r2SCAN predicts that an O atom (bonded to 1 In, 1 Ga and 2 Zn; 3.96 Å from the defect) at an O vacancy holding one H (charge +1; as H on metal; the missing O was bonded to 1 In, 1 Ga and 2 Zn; nearest metals Zn at 2.1 Å, Ga at 2.1 Å, In at 2.1 Å, Zn at 2.3 Å and Zn at 3.3 Å) in a-InGaZnO4 (remark: not checked against measurements; a learned potential made the glass; without the cell's charged background, about 0.2 eV higher per unit of positive charge; with the core hole its sign may differ) has an initial-state O 1s binding-energy shift (relative to its element's mean in the defect-free film) of -0.27 eV and an initial-state O 1s binding-energy shift (relative to the same atom without the defect) of 0.00 eV.